First-principles data

Compound, Symmetry, Method, Number of 6s electrons per thallium atom in filled states, "Thallium 6s band centre (filled states only, Fermi level at zero) [eV]", Number of 6p electrons per thallium atom in filled states, Number of 3d electrons per manganese atom in filled states, "Manganese 3d band centre (filled states only, Fermi level at zero) [eV]", Number of 3d electrons per chromium atom in filled states
Cr3MnTl3Se8, R-3m, DFT (r2SCAN), 1.8, -5.25, 1.0, 5.3, -3.60, 4.7